Computed values

crystal & symmetry & theory & spectral reflectance R(λ) at 450 nm [%] & spectral reflectance R(λ) at 550 nm [%] & spectral reflectance R(λ) at 633 nm [%] & spectral reflectance R(λ) at 650 nm [%] \\
\hline
CaCu2In & Pmma & r²SCAN & 55 & 65 & 67 & 66 \\
IrLaSn3 & I4mm & r²SCAN & 53 & 53 & 54 & 55 \\
PtSi2Zr & Cmcm & r²SCAN & 50 & 54 & 59 & 59 \\
Ir2LaScTi & I-4m2 & r²SCAN & 46 & 50 & 48 & 50 \\
Cu2Pd2Pt3 & C2/m & r²SCAN & 65 & 70 & 73 & 73 \\
Sc3Sn7 & Cmmm & r²SCAN & 62 & 64 & 66 & 66 \\
La6NP2Se3 & C2/m & r2SCAN+rVV10 & 26 & 21 & 13 & 11 \\
AuS2Sc4 & Cmcm & r²SCAN & 38 & 43 & 47 & 49 \\
Ge4Ho4InNi2 & C2/m & r²SCAN & 47 & 50 & 51 & 51 \\
AsAuSe & Cm & r2SCAN+rVV10 & 48 & 48 & 49 & 49 \\
Ca2Zn5In & Cmcm & r²SCAN & 55 & 67 & 69 & 70 \\
Cu2ScZn5 & Immm & r²SCAN & 59 & 59 & 64 & 64 \\